formula; symmetry; case; functional; remark; result
α-cristobalite SiO2(101) with 4.9 Q3 silanols (single Si-OH) per nm²; -; "reaction O-SiH(NMe2)2* + O → O-Si(NMe2)2* + OH (hydrogen abstraction by a radical; following O-H* + SiH(NMe2)3 → O-SiH(NMe2)2* + HNMe2; the grafted Si is bonded to one O of the surface), 1.63 nm² supercell"; HSE06-D3(BJ)//r²SCAN+rVV10; not checked against measurements; best-site reaction energy including product desorption, from separated reactants to separated products (best of the sites found) -0.46 eV
CH3CCCCH3* + O* → CH3CCCCH2* + OH* on Mo(110); -; -; r²SCAN+rVV10//rev-vdW-DF2; the same calculation in rev-vdW-DF2 missed its lab check; energy barrier measured from the isolated adsorbed reactants 1.49 eV
a-In-Ga-O (cation ratio In:Ga = 3:1); -; "In atom (neighbours O at 2.02, 2.11, 2.11 and 2.19 Å; nearest metal Ga at 3.07 Å; 2.5 Å from the defect) at an O vacancy (charge +2; the missing O was bonded to 3 In; nearest metals In at 2.3 Å, In at 2.5 Å, In at 2.6 Å, In at 2.6 Å and Ga at 3.5 Å)"; r2SCAN; "such values missed their lab check, which had only other elements; a learned potential made the glass"; "indium-115 quadrupolar coupling C_Q 238 MHz; η_Q 0.78"
Al3Sc; Pm-3m; interstitial S, most stable site, S next to 5 Al, host Al displaced off the lattice sites, S taken from S2 gas; RPBE on rescaled r²SCAN geometries; not checked against measurements; "heat of solution without zero-point correction 1.62 eV; energy of solution corrected for zero-point vibrations using r2SCAN frequencies 1.64 eV"
diamond (carbon); -; substitutional copper impurity (CuC), lowest-energy structure taken separately for each charge; r2SCAN; -; "P_min (q = -1, E_F at VBM), lowest principal value of the elastic dipole tensor P_ij (P > 0 for expansion) 21.3 eV; middle principal elastic dipole moment at charge -1, Fermi level at VBM (sign convention: positive expands the crystal) 21.5 eV; most positive principal value of the elastic dipole tensor for charge state -1, Fermi level pinned at the VBM (positive for an expansive defect) 35.9 eV"
orthorhombic (Pca2_1) Hf0.5Zr0.5O2(111) ferroelectric capacitor with Ru(0001) electrodes at zero bias; -; 6 cation planes thick, ordered alloy, hcp Ru strained to fit the film, abrupt single-domain model, polarization counted from cubic fluorite, with La in place of all the outermost cations and 1/2 O removed for each outermost cation at its top interface, polarized toward the top interface; r²SCAN+rVV10; not checked against measurements; P_z(film center)/P_z(bulk) 116 %
nickel monoaluminide; No. 221; migration of the nitrogen interstitial; r²SCAN+rVV10 + harmonic transition-state theory on rescaled r²SCAN geometries and vibrations; not checked against measurements; "log10 diffusivity (m²/s, T = 100 °C) -13.3; log10 diffusivity (m²/s, T = 400 °C) -10.4; log10 diffusivity (m²/s, T = 800 °C) -9.0; activation energy for diffusion from the Arrhenius slope at 400 °C 0.48 eV; log10 of the diffusion pre-exponential factor D_0 (m²/s) at 400 °C -6.8"
SiHBr3 adsorbed on Si-terminated HfSi(210) (axes b < c < a); -; -; RPBE//rev-vdW-DF2; "the same calculation in rev-vdW-DF2 missed its lab check on binding energies; some starts fell apart, so it may be short-lived"; "harmonic Gibbs free energy of adsorption at 10 Pa and 200 °C 0.50 eV; harmonic Gibbs free energy of adsorption at 10 Pa and 300 °C 0.76 eV; harmonic Gibbs free energy of adsorption at 10 Pa and 400 °C 1.01 eV"
SrTl; No. 221; -; RPBE + Boltzmann transport with electron-phonon scattering; "the same calculation in r2SCAN missed its lab check on Hall coefficients for a constant mean free path; may not be converged"; "low-field ordinary Hall constant at 295 K (positive if hole-like) 0.186 ×10⁻¹⁰ m³/C; 295 K carrier Hall mobility (phonon scattering only) 0.74 cm2/V·s"
the gas-phase dissociative ionization e⁻ + MoH2F → MoH2⁺ (rearranged) + F + 2 e⁻; -; -; CCSD(T)//ωB97X-D3(BJ); not checked against measurements; thermodynamic energy threshold E_thr at 0 K 12.20 eV
layer-ordered wurtzite AlN with all dopants in every second basal plane (Mg on 12.5% and Hf on 12.5% of all cation sites); -; no external stress, supercell composition Al36Mg6Hf6N48; PBEsol; the same calculation in r2SCAN+rVV10 missed its lab check; electromechanical coupling coefficient k_t² 11.4 %
surface reaction cyclo[C(CCH)CCHCHCH](ads) → cyclo[C(CCH)CCCHCH](ads) + H(ads) on Ir(211); -; -; rev-vdW-DF2; not checked against measurements; reaction energy with each species adsorbed separately 0.48 eV
4H-silicon carbide; No. 186; magnesium substituting for silicon (MgSi), 4H polytype, charge 0, spin 1, on the quasi-cubic site of Si, about Cs symmetry, nucleus: Si with 4 C at 1.86 to 1.90 Å, 1.86 Å from the atom with the most spin; r²SCAN on HSE06 geometries; the isotropic part lacks core polarization; "Si-29 contact hyperfine constant 13.4 MHz; anisotropic ²⁹Si hyperfine constant b (A∥ = a + 2b) 0.12 MHz"
ZrAl3-type Pd3In; No. 139; r²SCAN geometry; r2SCAN; -; "ballistic conductance per unit area across the (001) plane 0.218 ×10¹⁵ S/m²; ballistic conductance per unit area across the (100) plane 0.251 ×10¹⁵ S/m²; ballistic conductance per unit area across the (110) plane 0.244 ×10¹⁵ S/m²; ballistic conductance per unit area across the (101) plane 0.247 ×10¹⁵ S/m²; ballistic conductance per unit area across the (111) plane 0.246 ×10¹⁵ S/m²"
unsupported 6-cation-layer HfO2 (100) slab cleaved from the monoclinic P21/c phase; -; H2O coverage of 2 per 27 Å² on each side; r²SCAN+rVV10; not checked against measurements; "surface stress component parallel to the 5.18 Å lattice vector (positive = tensile) 0.40 N/m; in-plane surface stress normal to the 5.18 Å lattice vector (positive = tensile) -0.76 N/m; abs. shear surface stress (along the 5.18 Å cell axis) 0.00 N/m"
niobium triselenide; No. 11; r2SCAN cell and atomic positions, with c > a > b; r²SCAN + SOC + Boltzmann transport with a constant mean free path; "the same calculation in r2SCAN missed its lab check; without dispersion, so weakly bound layers or chains may lie too far apart; so anisotropic that a polycrystal's value can lie far from the mean; numerically unsure, as it hardly conducts in one direction"; directionally averaged low-field Hall coefficient R_0 at T = 295 K -65.3 ×10⁻¹⁰ m³/C
gas-phase dissociative electron attachment e⁻ + cyclohexene → C6H9 (SMILES [CH]1C=CCCC1) + H⁻; -; -; CCSD(T)//ωB97X-D3(BJ); not checked against measurements; thermodynamic energy threshold E_thr at 0 K 2.85 eV
the gas-phase reaction WF5(NEtMe) → WF5 + NEtMe; -; -; a collision-limit estimate on PBE0-D3(BJ); not checked against measurements; "common logarithm of an upper bound on the high-pressure-limit rate constant in s⁻¹ at 200 °C -11.9; common logarithm of an upper bound on the high-pressure-limit rate constant in s⁻¹ at 300 °C -6.3; common logarithm of an upper bound on the high-pressure-limit rate constant in s⁻¹ at 400 °C -2.4"
the gas-phase dissociative ionization e⁻ + GeMe2(CF3) → GeMe(CF3)⁺ + CH3 + 2 e⁻; -; -; PBE0-D3(BJ)//ωB97X-D3(BJ); not checked against measurements; thermodynamic energy threshold E_thr at 0 K 10.81 eV
a-In-Ga-Zn-O (In:Ga:Zn = 10:1:1) containing an H_i defect; -; sample #6, 177 atoms; DD-PBE0; "a learned potential made the glass; the activation energy is too high, to judge by measurements"; long-range E_m from the lowest-energy site in the +1 charge state 1.46 eV
reaction Rh(CH2CHCH2)3(g) + 5/2 SiH2Cl2(g) → RhSi(s) + 3 CH3CHCH2(g) + 3/2 SiCl2(g) + 2 HCl(g); -; -; r²SCAN+rVV10//rev-vdW-DF2; this method missed its lab check, putting depositions too far uphill; "electronic energy change of the reaction, ΔE 0.43 eV; ΔG_rxn (200 °C, each gas at 1 bar) -1.90 eV; ΔG_rxn (300 °C, each gas at 1 bar) -2.40 eV; ΔG_rxn (400 °C, each gas at 1 bar) -2.88 eV"
gas-phase reaction TiCl3(NHEt) → TiCl3(NH2) + C2H4; -; -; r²SCAN-D4//PBE0-D3(BJ); not checked against measurements; ΔrH(298 K) 88.9 kJ/mol
dissociation of Ni(acac)2* into Ni(acac)* and acac* on the Ni(111) surface; -; acac: acetylacetonate; harmonic transition-state theory on RPBE//rev-vdW-DF2; "close to its periodic image, so may depend on the cell's size; no saddle, and the path may rise further; the reactant is unbound in this method, so this means little"; "log10 k_fwd (s⁻¹) at 200 °C 11.2; log10 k_fwd (s⁻¹) at 300 °C 11.7; log10 k_fwd (s⁻¹) at 400 °C 12.1"
clean W(110); -; "bis(cyclopentadienyl)dihydridomolybdenum adsorbed on a full inhibitor layer of (dimethylamino)trimethylsilane (bound by SiMe3(NMe2) → SiC5H14N* + ½ H2; 2.0 per nm²), surface cell area 1.48 nm²"; r²SCAN+rVV10; -; "smallest separation between an Mo atom of the molecule and an H atom of an inhibitor 3.20 Å; precursor Mo height relative to the top of the undisturbed layer (highest heavy atom) 2.2 Å; net Bader charge on the adsorbed molecule 0.00 e"
clean Co(0001); -; etch step CCl4(g) → CCl3 (on 2 Co) + Cl (on 3 Co), where the CCl3 is held only through its Cl, with no bond from its C to the surface (CCl4 breaking its C-Cl bond), 0.84 nm² supercell; r²SCAN+rVV10; not checked against measurements; E_ads before reaction (negative = bound) -0.95 eV
(2×1) Si(100) with H on every dimer atom, one each; -; "etch step H2O2(g) → H2O (near the surface, with no covalent bond to it) + O (on the site's own Ge and its neighbour Si), with the surface's Ge-Si (the named bond) parted (the first reaction of H2O2 near the Ge-Si dimer bond of (*Si)2(*SiH)GeH; Ge in place of the reacting Si atom), 1.18 nm² supercell"; r²SCAN+rVV10; -; "change in zero-point energy from the adsorbed state to the transition state -0.04 eV; ZPE correction to the transition-state energy (vs. separated reactants) -0.01 eV; ZPE correction to the adsorption energy before reaction 0.03 eV; change in zero-point energy from the separated reactants to the product 0.04 eV"
La-doped wurtzite GaN with La on 25% of cation sites; -; relaxed lattice parameters and positions (zero stress), one Ga36La12N48 SQS, no configurational averaging; r²SCAN+rVV10; -; "crystallographic density 6.288 g cm⁻³; effective polar phonon frequency normal to the c axis 414 cm^-1; effective IR-active phonon frequency for E ∥ c 376 cm^-1"
zinc telluride; No. 216; interstitial Li atom at an intrinsic stacking fault (ISF) on (111), net charge +1 e; r2SCAN; not checked against measurements; minimum segregation energy over sites in the planar fault, for the side of the polar fault on which the defect has the lower energy, negative if bound to the fault -0.035 eV
gaseous MoCl4(NCMe)2⁻; -; quartet, anion of: bis(acetonitrile)tetrachloromolybdenum; ωB97X-D3(BJ); -; zero-point vibrational energy (ZPVE) 2.710 eV
anatase TiO2(001) with 4.7 terminal OH groups per nm², hydroxylated; -; etch step *Ti + *OH + HF(g) + NH3(g) → *Ti-F + H2O(g) + NH3(g) (HF turning OH into H2O, with NH3 as the proton's relay), 1.28 nm² supercell; r²SCAN+rVV10; -; new Ti–F bond length in the product 1.80 Å
ruthenium aluminide; No. 221; unsupported 0.75-nm-thick nanosheet with (100) faces, made, thickness 5 atomic layers, two Al-terminated surfaces, plus an ordered top-side N adlayer, areal density 5.6 at./nm²; RPBE on rescaled r²SCAN geometries; this method missed its lab check on elements' work functions; work function Φ averaged over both faces 3.73 eV
Ru(Me-amd)2 adsorbed on Ru(0001); -; Me-amd: N,N'-dimethylacetamidinate; rev-vdW-DF2; -; "net atoms-in-molecules (AIM) charge of the adsorbate -0.75 e; ΔΦ upon adsorption (1 adsorbate per 1.59 nm²) -1.35 eV; highest-frequency harmonic mode of the adsorbate 3034 cm^-1"